ωB97M-V/SMD//B3LYP-D4 predicts that the third intermediate in the aqueous cleavage of the Al-O bond of Al(OH)2(H2O)-OAl(OH)2(H2O) (a cluster model of Al2O3) by HO2⁻ (keeping its O-O bond) (3 further explicit waters, etchant at 1 mol/L, a path on which the metal first binds the new group; at this point: with the bond whole and a new group other than water on the metal) has an Al-O Wiberg bond order (bond to the leaving group) of 0.46, an intrinsic atomic orbital partial charge on the central aluminum atom of 1.53 e and an IAO-derived partial atomic charge on the O being displaced of -0.93 e. ωB97M-V/SMD//B3LYP-D4 predicts that the first intermediate in the aqueous cleavage of the Al-O bond of Al(OH)2(H2O)-OSi(OH)3 (a cluster model of a silicate of Al) by HF with H3O⁺ (3 further explicit waters, etchant at 1 mol/L, its parts already together, a path on which the metal first binds the new group; at this point: with the bond whole and a new group other than water on the metal) has an Al-O Wiberg bond order (bond to the leaving group) of 0.49, an intrinsic atomic orbital partial charge on the central aluminum atom of 1.50 e, an IAO-derived partial atomic charge on the O being displaced of -1.08 e and a Wiberg bond index (WBI) for the new Al-F bond of 0.48.